NiTi2O5 (space group Cmcm)
functional: r²SCAN+U
Neel temperature: 11 K
mean field temperature: 24 K
Curie Weiss temperature: 7.6 K
magnon bandwidth: 10 meV
fastest magnon speed: 1.7 km/s
slowest magnon speed: 0.13 km/s

YScAuZn (space group F-43m)
functional: DFT (r2SCAN)
unscreened plasma energy of free electrons: 4.70 eV
lowest plasmon: 12.41 eV
plasmonic quality −ε1/ε2 at 633 nm: 0.21
sunlight absorbed by an opaque piece: 46 %
daylight through a 10 nm film: 46 %
mean interband ε2 from 800 to 2500 nm: 20

Na2Zn3ScF12 (space group R-3m)
functional: DFT (r2SCAN)
net magnetic moment: 0.03 μB per atom

Mn3Rh (space group Immm)
functional: DFT (r2SCAN)
states at the Fermi level per eV per atom of its element (Mn 3d): 0.45
states at the Fermi level per eV per atom of its element (Rh 4d): 0.27

C17H16BrNO3S (space group P-1)
functional: r²SCAN+rVV10
theoretical band gap: 3.36 eV

K2Mg2S3 (space group C2/c)
functional: r²SCAN+rVV10
nearest neighbours (Mg–S): 2.43 Å
nearest neighbours (K–S): 3.01 Å

Zr3Pd2In (space group P4/mmm)
functional: DFT (r2SCAN)
unscreened plasma energy of free electrons: 4.24 eV
least unscreened plasma energy over polarisations: 3.69 eV
lowest plasmon: 12.09 eV
plasmonic quality −ε1/ε2 at 633 nm: 0.29
sunlight absorbed by an opaque piece: 40 %
daylight through a 10 nm film: 34 %

Nd(IO3)3 (neodymium iodate) (space group P2_1/c)
functional: DFT (r2SCAN)
shear modulus: 24.6 GPa
Young's modulus: 60.5 GPa
Poisson ratio: 0.23
density: 5.50 g/cm³
hydrostatic bulk modulus: 35.8 GPa
universal anisotropy index: 0.65
experiment: Nd(IO3)3 (phase not stated): density = 5.44 g/cm³ (calculated X-ray density)